| crystal | symmetry | case | functional | net magnetization [μ_B/atom] |
|---|---|---|---|---|
| RhCu | Pmma | - | revTPSS | 0.4 |
| Ag2Ni2Si2O7 | Ama2 | - | PBE+U | 0.3 |
| HfZrMo2O8 | C222 | - | BLYP | 0.3 |
| MgNi2O3 | P-3m1 | - | PBE+U | 0.7 |
| Na2NiCoAs2 | P-4m2 | - | DFT-PBE | 0.3 |
| CrWN2 | P-6m2 | -0.5% biaxial strain in the (0001) plane | r²SCAN+rVV10 | 0.4 |
| TaVW2S8 | Pmm2 | - | DFT-r2SCAN | 0.2 |
| Li2FeCl4 | Cmmm | - | DFT-PBEsol | 0.6 |